According to r2SCAN+rVV10, a vacuum-separated HfO₂ (001) slab containing 6 cation planes and constructed from the non-centrosymmetric orthorhombic structure (space group Pca2_1) (polar axis c, 1×2 cell, with 2 × (OH⁻ added on the positive face and H⁺ added on the negative face), doped with 1 Zr for Hf per 52 Å² cell, dopants in the outermost cation layer at the polarization's positive face) (remark: not checked against measurements) has a mean effective coordination number (ECoN) of Zr of 4.5, a ⟨d_bond⟩ of Zr of 2.030 angstrom, an average Bader effective charge of Zr of 2.59 e and a mean Δ(bond vector) far from dopants of 0.00 angstrom.